DFT results

formula  symmetry  theory  bulk modulus [GPa]
InLiMn2O4  Pmm2  SevenNet-0 (machine-learned potential)  119
HfNbSi2O8  P2  SevenNet-l3i5 (machine-learned potential)  188
Pb3Si5  P3m1  PET-MAD-S 1.6 (machine-learned potential)  37
CSi7  P-4m2  GGA-PBE  101